Simulation summary

We ran DFT (r2SCAN) on an O atom (bonded to 2 Ga and 1 Zn; 2.87 Å from the defect) at interstitial H (charge +1; as a hydroxyl; nearest metals Ga at 2.3 Å, Zn at 2.3 Å, Zn at 2.7 Å, Ga at 2.8 Å and In at 3.0 Å) in amorphous InGaZnO4 of low density (5.53 g/cm³) (remark: not checked against measurements; a learned potential made the glass; without the cell's charged background, about 0.2 eV higher per unit of positive charge; with the core hole its sign may differ) and found that its initial-state O 1s binding energy relative to the average for oxygen in the defect-free film is 0.33 eV and its defect-induced initial-state shift in the O 1s binding energy of the same atom is 0.01 eV. When MoBr3 adsorbed on Si-terminated hexagonal MoSi2(10-11) is calculated with optB88-vdW//rev-vdW-DF2 (remark: the same calculation in rev-vdW-DF2 missed its lab check on binding energies; the surface itself rearranges; some starts fell apart, so it may be short-lived), the adsorption Gibbs free energy ΔG$_{ads}$(T, p) at T = 200 °C and p = 10 Pa, harmonic approximation is -2.48 eV, the adsorption Gibbs free energy ΔG$_{ads}$(T, p) at T = 300 °C and p = 10 Pa, harmonic approximation is -2.18 eV and the adsorption Gibbs free energy ΔG$_{ads}$(T, p) at T = 400 °C and p = 10 Pa, harmonic approximation is -1.88 eV. We ran r2SCAN+rVV10 on the band of the W-C stretch of CH bonded to two C and W (mixed with the skeletal bend at CH bonded to two C and W; skeletal bend at C bonded to two C, N and two W; the higher in wavenumber of 2 such; one mode per cell) at the reacting site after the step aniline → NHPh* + H* (aniline dissociates at a bond to H) on clean W(110) surface (1.1 nm² supercell) (remark: not checked against measurements; the product may have lower forms) and found that its infrared intensity I$_⊥$ (per cell, field perpendicular to the surface plane) is 0.0 km/mol. We ran DFT (r2SCAN) on an In atom (bonded to 5 O; 3.53 Å from the defect) at an O vacancy holding one H (charge +1; as H on metal; the missing O was bonded to 5 Zn; nearest metals Zn at 1.9 Å, Zn at 2.0 Å, Zn at 2.1 Å, Zn at 2.4 Å and Zn at 2.5 Å) in amorphous InZnO_x (In/Zn = 1/2) (remark: not checked against measurements; a learned potential made the glass; without the cell's charged background, about 0.2 eV higher per unit of positive charge; with the core hole its sign may differ) and found that its initial-state In 1s binding energy relative to the average for indium in the defect-free film is 0.22 eV and its defect-induced initial-state shift in the In 1s binding energy of the same atom is -0.01 eV. When the reaction chd* → cyclo[CH2CHCHCHCHCH]* + H* on Ir(111) precovered with 2.5 Me-amd per nm² (1.61 nm² cell, Me-amd: N,N'-dimethylacetamidinate, chd: 1,3-cyclohexadiene) is calculated with harmonic transition-state theory on optB88-vdW//rev-vdW-DF2 (remark: the same calculation in rev-vdW-DF2 missed its lab check on clean surfaces' barriers; any barrier to entering the layer is left out; may be too fast, as any rise to the separated fragments isn't counted), the decadic logarithm of the reactive sticking coefficient at 300 °C in the absence of blocking by the layer is -0.1. We ran DFT (r2SCAN) on Ag_Zr in a-ZrB$_2$ (mean across local environments, one per site) (remark: not checked against measurements; a learned potential made the glass; some hops differ from the host atom's; sites were chosen for an easy hop of the host's atom) and found that its E$_{bind}$ to an adjacent Zr vacancy (> 0 for attraction) is 0.33 eV. When Ti_2 cluster supported on a WS$_2$ monolayer (best structure from the search, no reaction with the substrate) is calculated with rev-vdW-DF2 (remark: the same calculation in r2SCAN+rVV10 missed its lab check; the intact adatom is only metastable; rests on an intact structure that is metastable against reacting with the surface), the −E$_{form}$ per atom of the adsorbed cluster, relative to isolated adatoms (positive = stable) is 0.76 eV and the detachment energy of one atom to an isolated adatom is 1.53 eV. When the reaction Rh(CH2CHCHCH2)(Cp)* → Rh(CH2CHCCH2)(Cp)* + H* on Rh(111) precovered with 12.7 H per nm² (1.57 nm² surface supercell) is calculated with RPBE//rev-vdW-DF2 (remark: the barrier may be too high, as the path starts above the reactants' lowest state; it binds differently on the clean surface), the transition-state destabilisation relative to the clean surface, both energies referenced to the gas (positive = less stable) is 1.82 eV. We ran r2SCAN+rVV10 on zb-GaN:Zn,W with Zn on 6.25% and W on 2.08% of cation sites (relaxed lattice parameters and positions (zero stress), one Ga$_{44}$Zn$_3$WN$_{48}$ SQS, no configurational averaging) and found that its CN_eff(Ga) is 4.0, its average first-shell bond length of Ga is 1.944 Å, its CN_eff(Zn) is 3.8, its average first-shell bond length of Zn is 2.011 Å, its CN_eff(W) is 4.0 and its average first-shell bond length of W is 1.871 Å. We ran hybrid DFT (HSE06) on a germanium vacancy close to the interface between SiO$_2$ and Si$_{0.75}$Ge$_{0.25}$(110) strained to the Si lattice constant (6.5 Å into Si$_{0.75}$Ge$_{0.25}$ from interface no. 2, site having 1 Ge and 3 Si atoms as bonding partners) (remark: one site in one model) and found that its total spin magnetisation in charge state -2 is 0.00 μB and its d(Si–Si), shortest across the vacancy in the -2 charge state is 2.79 Å. We ran r2SCAN+rVV10 on a surface N atom (bonded to 3 Ga, and to Ti of the adsorbate; 0.1 Å below the adsorbate-free surface's top heavy atom; one of 2 alike) beside intact adsorbed TiCl4 on clean GaN(10$\bar{1}$0) (adsorbate coverage of 1.01 per nm²) (remark: partly dissociated, with a bond stretched by over 18%) and found that its length of the shortest nitrogen–gallium bond is 1.94 Å, its length of the longest nitrogen–gallium bond is 2.01 Å and its length of the N-Ti bond to the adsorbed species is 1.95 Å. When a-InGaZnO (In:Ga:Zn = 1:3:6) with one O atom replaced by F (where the host O atom was bonded to Zn at 1.92 and 1.97 Å, to Ga at 2.03 Å and to In at 2.23 Å) is calculated with HISS (remark: a learned potential made the glass; not checked against measurements; one site in one model; one of its charges may have a lower form; the ion has left its site, so it's more like an interstitial near a neutral vacancy; a lower form of another sort isn't counted), the (-/+) level's depth below the conduction band minimum is -0.13 eV. When the band of the Si-O stretch of OH bonded to Si and Zr (one mode per cell) at the reacting site after the step O-SiMe3* + ZrCl4 → O-ZrCl3* + SiMe3Cl (earlier: SiMe3(NMe2) binds at O-H and loses NMe2 as HNMe2) on hydroxylated α-cristobalite SiO$_2$(101) (single silanols, 4.9 OH/nm²) (1.6 nm² supercell) is calculated with rev-vdW-DF2 (remark: such values missed their lab check in r2SCAN+rVV10; the product may have lower forms; less sure, as it couples to atoms that were held), the harmonic wavenumber is 806 cm⁻¹. We ran G0W0@ωB97X-D3(BJ)//ωB97X-D3(BJ) on gaseous Ir(hfac)(C2H4) (name: (ethylene)(hexafluoroacetylacetonato)iridium) (remark: not checked against measurements) and found that its binding energy of occupied level 19, counted from the highest, with levels of like energy grouped is 16.9 eV, its binding energy of occupied level 20, counted from the highest, with levels of like energy grouped is 17.1 eV, its binding energy of occupied level 21, counted from the highest, with levels of like energy grouped is 17.8 eV, its binding energy of occupied level 22, counted from the highest, with levels of like energy grouped is 18.7 eV, its binding energy of occupied level 23, counted from the highest, with levels of like energy grouped is 19.0 eV and its binding energy of occupied level 24, counted from the highest, with levels of like energy grouped is 19.6 eV. When a Zn atom (bonded to 4 O; 3.78 Å from the defect) at an O vacancy holding one H (charge +1; as H on metal; the missing O was bonded to 2 In, 1 Ga and 1 Zn; nearest metals Zn at 2.0 Å, In at 2.2 Å, In at 2.3 Å, Ga at 2.5 Å and In at 3.3 Å) in amorphous indium gallium zinc oxide with an atomic ratio of In:Ga:Zn = 1:2:1 is calculated with DFT (r2SCAN) (remark: not checked against measurements; a learned potential made the glass; without the cell's charged background, about 0.2 eV higher per unit of positive charge; with the core hole its sign may differ), the initial-state Zn 1s binding energy relative to the average for zinc in the defect-free film is 0.42 eV and the defect-induced initial-state shift in the Zn 1s binding energy of the same atom is -0.01 eV. When the complex formed by the O interstitial and Zn on a lattice site in Si (overall spin moment 0 μB when the defect charge is 0, 1 μB when it is -1, metastable arrangement when it is 0) is calculated with HSE06 + one-dimensional multiphonon theory (remark: from an extrapolated curve; such values missed their lab check badly, and real capture can be far faster), the electron capture cross-section σ$_n$ at 300 K via direct multiphonon emission, defect charge q = 0 before capture is 2.1e-14 cm², the electron capture cross-section σ$_n$ at 150 K via direct multiphonon emission, defect charge q = 0 before capture is 3.5e-14 cm², the electron capture cross-section σ$_n$ at 450 K via direct multiphonon emission, defect charge q = 0 before capture is 1.5e-14 cm², the electron capture coefficient C$_n$ at 300 K by direct multiphonon capture, initial charge state 0 is 4.4e-07 cm³/s and the activation energy of the electron capture cross-section near 300 K, charge state 0 is -0.02 eV. We ran HSE06 on r2SCAN geometries on an In atom (bonded to 4 O; to 5 O without the defect; 2.39 Å from the defect) at an O vacancy (charge +2; the missing O was bonded to 1 In and 3 Zn; nearest metals Zn at 2.4 Å, In at 2.4 Å, Zn at 2.5 Å, Zn at 2.7 Å and Zn at 2.9 Å) in amorphous InZnO_x (In/Zn = 1/3) (remark: such values missed their lab check, which had only other elements; a learned potential made the glass; the sign means little, as η is near 1) and found that its ¹¹⁵In NQCC (C_Q) is -251 MHz. When interstitial Cu in zinc-blende CdTe [F-43m] (in the lowest form on its migration path) is calculated with hybrid DFT (HSE06) (remark: a rival form or path lies close; not checked against measurements), the charge-state +1 relaxation volume, Fermi level pinned to the valence band edge is 13.7 Å³ and the relaxation volume in charge state +1 with the Fermi level at the conduction band minimum is 27.5 Å³. When a shorted capacitor of polar (Pca21) Hf0.5Zr0.5O2 (111) between Pt(111) electrodes (6 cation planes thick, ordered alloy, fcc Pt strained to fit the film, abrupt single-domain model, polarization counted from cubic fluorite, polarized from bottom to top, with one O vacancy just under cation plane 6 from the bottom (by its place in the cubic fluorite), on a site that is fourfold in the bulk, one per 45 Å², neutral cell) is calculated with PBEsol with a finer k-mesh on r2SCAN+rVV10 geometries (remark: not checked against measurements; an electrode reconstructed; includes a slide or shear of the stack; includes the electrode's rearranging), the uncorrected E$_{form}$ per vacancy with μ set by O$_2$ at 0 K is 4.67 eV. When Sn-site Mn in rutile SnO$_2$ (defect conc. 1E20/cm³, zero charge, 3 unpaired e⁻) is calculated with r2SCAN + T-matrix and Boltzmann transport (remark: this method missed its lab check; leaves out scattering by the defect's spin or reorientation), the average phonon-defect scattering rate at 1.5 THz due to force-constant changes only is 0.11 ns⁻¹, the average phonon-defect scattering rate at 2 THz due to force-constant changes only is 0.44 ns⁻¹, the average phonon-defect scattering rate at 3 THz due to force-constant changes only is 7.3 ns⁻¹, the average phonon-defect scattering rate at 4 THz due to force-constant changes only is 31 ns⁻¹, the average phonon-defect scattering rate at 6 THz due to force-constant changes only is 31 ns⁻¹ and the average phonon-defect scattering rate at 8 THz due to force-constant changes only is 69 ns⁻¹. When the reaction W-O + HCl → W-Cl + H-O of one molecule with one W-O bond in WO$_3$ in non-crystalline form (one typical bond, r = 1.93 Å, θ(W–O–W) = 109°, nearest neighbors of attacked W: 6 O, of leaving O: 2 W) is calculated with PBE0-D3(BJ) on r2SCAN+rVV10 geometries (remark: barely checked against measurements; a learned potential made the glass; its cells are open ones, with large voids; probably about 0.2 eV too low, to judge by coupled cluster on molecules; the search is unsure in glasses with a metal; the attacked bond doesn't fully break), the TS energy (relative to the isolated molecule and bare glass) is 0.67 eV and the transition-state energy above the molecule's lowest state beside the bond is 1.14 eV. When the complex formed by Zr-site Sr and Zr-site Nb in monoclinic ZrO$_2$ [P2$_1$/c] (charge 0, spin 1/2, about C1 symmetry, nucleus: O with 2 Zr at 2.04 to 2.10 Å, 1 O at 2.09 Å and 1 Sr at 2.38 Å, with the most spin) is calculated with r2SCAN on HSE06 geometries (remark: this charge is never the stable one; in a test radical the isotropic part was over 25% off the all-electron value), the ¹⁷O isotropic hyperfine coupling constant is -82.3 MHz and the ¹⁷O anisotropic HFCC A$_{aniso}$ (A∥ = A$_{iso}$ + 2A_aniso) is -83.4 MHz. We ran r2SCAN on PBEsol geometries on anti-site disordering in Ru$_2$Al$_3$ [I4/mmm] (long-range order parameter S = 0.50 (S = 1 fully ordered, S = 0 fully random), ferromagnetic starting moments) (remark: a cell changed shape, which a film might not allow; this functional tends to overestimate metals' moments; relaxed without spin) and found that its site-averaged absolute magnetic moment is 0.01 μB and its max. abs. site magnetic moment is 0.85 μB. When Cl bound to the Al vacancy in Ti$_2$AlC [P6$_3$/mmc] (Cl neighbouring 6 Ti and 6 Al, vacancy creation included, Cl from HCl precursor giving off H$_2$, Al removed to its elemental phase) is calculated with DFT (r2SCAN) (remark: not checked against measurements), the E$_{sol}$ (no ZPE) is 1.10 eV and the ZPE-corrected solution energy is 1.08 eV.